Formula, Symmetry, Method, Result
trigonal ordered In0.5Ga0.5F3, "P-31c, #163", r2SCAN, field gradient Vzz (In) -2.48 ×10²¹ V/m²; field gradient's asymmetry (In) 0.00; quadrupole coupling size (In) 46.3 MHz; highest NQR line (In) 7.72 MHz; field gradient Vzz (Ga) -0.66 ×10²¹ V/m²; field gradient's asymmetry (Ga) 0.00
rhombohedral HgGaSbTe, "R3m, #160", GW (G0W0@HSE06), calculated band gap 0.33 eV
orthorhombic YMn2AsN, "Cmcm, #63", r2SCAN, mean Bader basin volume (Y) 14.5 Å³; mean Bader basin volume (Mn) 12.2 Å³; mean Bader basin volume (As) 22.1 Å³; mean Bader basin volume (N) 14.2 Å³
CeY2Pb7, Cmmm, r2SCAN, states at the Fermi level 0.56 per eV per atom
trigonal ordered Hf0.75Ti0.25P, "P3m1, #156", r2SCAN, states at the Fermi level 0.30 per eV per atom
orthorhombic Mg2Pd2In, "Immm, #71", r2SCAN, interband ε2 (3 eV) 12; interband ε2 (5 eV) 4.4
orthorhombic YMgGa4, "Immm, #71", r2SCAN, volume 19.1 Å³/atom
orthorhombic YbAlO3, -, r2SCAN, mean electron effective mass 20.00 m_e